- amorphous InGaZnO4 (cooled at 3 K/ps), In atom (bonded to 5 O; to 6 O without the defect; 2.48 Å from the defect) at an O vacancy (charge 0; the missing O was bonded to 2 In, 1 Ga and 1 Zn; nearest metals Ga at 1.5 Å, Zn at 1.8 Å, In at 2.0 Å, In at 2.5 Å and Zn at 3.3 Å): HSE06 on r2SCAN geometries (remark: such values missed their lab check, which had only other elements; a learned potential made the glass) ¹¹⁵In C_Q -204 MHz